Simulation summary

We ran r2SCAN on a (11-1)-oriented surface of SrRu<sub>3</sub>O<sub>6</sub> [#12] and found that its surface energy is 1.24 J m-2.

When a (0001)-oriented surface of LaZr<sub>3</sub>C<sub>2</sub>N<sub>2</sub> [#166] is calculated with r2SCAN (remark: on (0001), with the saddle 0.49 eV below the gas), the activation barrier E<sub>a</sub> for dissociative adsorption of NH<sub>3</sub>(g) calculated with the r2SCAN functional is 0.00 eV.

We ran r2SCAN on a (010)-oriented surface of GaAs<sub>3</sub>O<sub>9</sub> [#14] (remark: perhaps lowered by a distortion) and found that its surface energy is 0.76 J m-2.

We ran rev-vdW-DF2 on PdGaGeIrTe<sub>2</sub> [#29] and found that its mass density is 9.39 g/cm^3, its energy relative to competing phases is 26 meV atom⁻¹ and its electronic DOS g(E<sub>F</sub>) is 0.07 per eV per atom.

When MoOsC [#186] is calculated with r2SCAN, the calculated band gap is 0.00 eV.

We ran BEEF-vdW, on RPBE's structures on a (11-22)-oriented surface of Zr<sub>5</sub>Sb<sub>3</sub>N [#193] (slab: large) and found that its adsorption energy ΔE_H calculated with the BEEF-vdW functional is -0.89 eV.

We ran r2SCAN on Y<sub>2</sub>Ge<sub>5</sub> [#59] and found that its E<sub>f</sub> is -0.55 eV/atom.

When Ag<sub>4</sub>ZnGa<sub>3</sub>O<sub>8</sub> [#166] is calculated with r2SCAN, the shear modulus is 43 GPa and the E is 118 GPa.

When Sr<sub>23</sub>AgZr<sub>4</sub>O<sub>32</sub> [#65] is calculated with PBE0, the mass density is 4.83 g/cm^3 and the energy relative to competing phases is 31 meV atom⁻¹.

When Cu2Mo4O13 [P-1] is calculated with r2SCAN, the bulk elastic modulus is 37 GPa.

We ran r2SCAN on HfTiCN [#129] and found that its shear modulus is 204 GPa and its E is 485 GPa.

When a (10-11)-oriented surface of BeMoN<sub>2</sub> [#186] is calculated with r2SCAN (remark: may be polar), the surface energy is 2.64 J m-2.

We ran r2SCAN on Ti7WC8 [P63/mmc] and found that its mass density is 6.30 g/cm^3, its energy relative to competing phases is 9 meV atom⁻¹, its cohesive energy (E<sub>coh</sub>) is 7.25 eV/atom and its electronic DOS g(E<sub>F</sub>) is 0.12 per eV per atom.

We ran r2SCAN on Pb12Ti11TcO35F [Fmm2] and found that its mean atomic volume is 13.4 Å³ per atom.

We ran r2SCAN on the (221) surface of KNaNb2O6 [P4mm] and found that its surface energy is 1.06 J m-2.

We ran r2SCAN+rVV10 on InBrF2 [P3221] and found that its mean atomic volume is 18.3 Å³ per atom.

When a (01-15)-oriented surface of PtTl<sub>6</sub>Se<sub>2</sub> [#148] is calculated with r2SCAN+rVV10, the surface energy is 0.39 J m-2.

When LaMoN<sub>3</sub> [#161] is calculated with PBEsol, the calculated band gap is 1.06 eV.

When Na<sub>8</sub>Au<sub>2</sub>Te<sub>5</sub>Cl<sub>30</sub> [#2] is calculated with r2SCAN+rVV10 (remark: with spin-orbit coupling), the energy relative to competing phases is 43 meV atom⁻¹.

We ran HSE06 on Ca<sub>2</sub>Zr<sub>3</sub>O<sub>8</sub> [#12] and found that its calculated band gap is 4.55 eV.

When Hf<sub>2</sub>Si<sub>3</sub>Te [#63] is calculated with r2SCAN+rVV10, the shear modulus is 55 GPa and the E is 132 GPa.

When H<sub>i</sub> in NiAs-type magnesium telluride [#194] is calculated with the study of a defect (r2SCAN+rVV10, against HSE06's band edges), the defect formation energy at mid-gap under the most favorable growth conditions is 1.92 eV.

We ran r2SCAN on MgPtSi [#189] and found that its shear modulus is 51 GPa and its E is 137 GPa.

We ran r2SCAN on MnFeCo<sub>2</sub>Si<sub>6</sub> [#71] and found that its mean atomic volume is 11.7 Å³ per atom.